Calculated properties

[DFT-PBEsol] Ge2 La1 Ru2 (space group I4/mmm, tetragonal): lattice constant a = 4.270 Å, lattice constant c = 10.05 Å, density = 8.813 g/cm³, mean distance to the nearest neighbour = 2.603 Å, shortest distance from La to its first shell of neighbours = 3.297 Å, longest distance from La to its first shell of neighbours = 3.673 Å; vs observed: a = 4.288, c = 10.133 Å (CeAl2Ga2 type)
[DFT-PBEsol] C1 N1 Nb2 (space group R-3m, rhombohedral): lattice constant a = 3.121 Å, lattice constant c = 61.23 Å, density = 8.175 g/cm³, mean distance to the nearest neighbour = 2.195 Å, shortest distance from C to its first shell of neighbours = 2.191 Å, longest distance from C to its first shell of neighbours = 2.225 Å
[PBE+D3(BJ)] WReS2Se2 (space group P-6m2), +1.6% biaxial strain in the (11-20) plane: lattice constant a = 3.186 Å, lattice constant c = 12.84 Å, density = 8.797 g/cm³, mean distance to the nearest neighbour = 2.473 Å, shortest distance from W to its first shell of neighbours = 2.411 Å, longest distance from W to its first shell of neighbours = 2.423 Å
[DFT-PBEsol] Fe3 Ge1 Mn6 Si2 (space group P-3m1, trigonal): lattice constant a = 3.934 Å, lattice constant c = 9.645 Å, density = 8.040 g/cm³, mean distance to the nearest neighbour = 2.387 Å, shortest distance from Mn to its first shell of neighbours = 2.375 Å, longest distance from Mn to its first shell of neighbours = 2.828 Å
[DFT-PBEsol] AgMg2OH3 (space group P4/mmm): lattice constant a = 4.025 Å, lattice constant c = 4.844 Å, density = 3.714 g/cm³, mean distance to the nearest neighbour = 2.012 Å
[DFT-PBE] Ba3 O9 Sn1 Ti2 (space group Cmmm, orthorhombic): lattice constant a = 5.761 Å, lattice constant b = 17.28 Å, lattice constant c = 4.088 Å, density = 6.287 g/cm³, mean distance to the nearest neighbour = 2.174 Å, shortest distance from Ti to its first shell of neighbours = 1.985 Å
[DFT-PBEsol] O3 Si1 Zn1 (space group Cm, monoclinic), -2% [001] uniaxial strain: lattice constant a = 12.21 Å, lattice constant b = 2.795 Å, lattice constant c = 6.072 Å, density = 4.712 g/cm³, mean distance to the nearest neighbour = 1.739 Å, shortest distance from Si to its first shell of neighbours = 1.618 Å; vs observed: unstrained O3 Si1 Zn1 (ilmenite, R-3): density = 5.253 g/cm³ (X-ray density, powder X-ray diffraction)
[DFT-PBE] Co2 Fe1 Mn1 Ni4 (space group Pmm2, orthorhombic), biaxially strained by +0.5% in the (010) plane: lattice constant a = 3.570 Å, lattice constant b = 3.543 Å, lattice constant c = 7.138 Å, density = 8.522 g/cm³, mean distance to the nearest neighbour = 2.493 Å, shortest distance from Fe to its first shell of neighbours = 2.466 Å
[DFT-PBE] AgZr2 (space group Fmmm): lattice constant a = 4.607 Å, lattice constant b = 4.614 Å, lattice constant c = 12.13 Å, density = 7.477 g/cm³, mean distance to the nearest neighbour = 3.039 Å
[PBE+U] Co1 Mn3 O8 Ti2 (space group I212121, orthorhombic): lattice constant a = 6.099 Å, lattice constant b = 8.744 Å, lattice constant c = 12.52 Å
[rev-vdW-DF2] InScAsCl (space group R3m), at 2 GPa: lattice constant a = 3.943 Å, lattice constant c = 24.29 Å, density = 4.114 g/cm³, mean distance to the nearest neighbour = 2.601 Å, shortest distance from As to its first shell of neighbours = 2.607 Å, longest distance from As to its first shell of neighbours = 2.607 Å
[DFT-PBEsol] Ca1 Cd1 O2 (space group P4/mmm, tetragonal): lattice constant a = 3.345 Å, lattice constant c = 4.717 Å, density = 5.805 g/cm³, mean distance to the nearest neighbour = 2.359 Å